Task: estimate the r2SCAN result for Ge diffusion along the Σ11 (113)[1-10] symmetric tilt grain boundary in fcc Ir (remark: this method missed its lab check).
Answer: substitutional Ge energy relative to the most stable Ge site there 0.00 eV and relative energy of the substitutional Ge–vacancy pair on Ir sites, referenced to the most stable Ge state there 1.00 eV

Q: What does HSE06 + one-dimensional multiphonon theory give for an Ir dopant on a Zr site in monoclinic zirconium(IV) oxide (μ_tot(q = +2) = 3 μB, μ_tot(q = +1) = 2 μB) (remark: the spin is unsure; the carrier changes its orbital on the way; the host also self-traps holes; such values missed their lab check badly, and real capture can be far faster)?
A: The σp (direct multiphonon, 300 K, q = +1) is 1.6e-19 cm², the σp (direct multiphonon, 150 K, q = +1) is 2.2e-20 cm², the σp (direct multiphonon, 450 K, q = +1) is 4.3e-19 cm², the direct multiphonon rate coefficient for hole capture at T = 300 K into the defect with initial charge q = +1 is 1e-12 cm³/s and the local Arrhenius activation energy of the cross-section for capturing a hole at charge +1, near 300 K is 0.07 eV.

Task: estimate the binary-encounter-Bethe (BEB) theory on G0W0 levels//ωB97X-D3(BJ) result for gaseous TeCl(SH) (name: chloro(sulfanyl)tellurium) (remark: this method missed its lab check).
Answer: total electron ionization (EI) cross-section maximum 13.2 Å²

Task: estimate the HSE06-D3(BJ)//r²SCAN+rVV10 result for the reaction Ga* + F* + SiH4(g) → GaH* + SiH3F(g) at a top Ga atom (originally bonded to 3 N and 3 F) on GaN(0001), with three F for every four top Ga atoms (1.40 nm² cell) (remark: not checked against measurements; the polar slab has an unscreened field).
Answer: reaction energy of the ligand's uptake -0.34 eV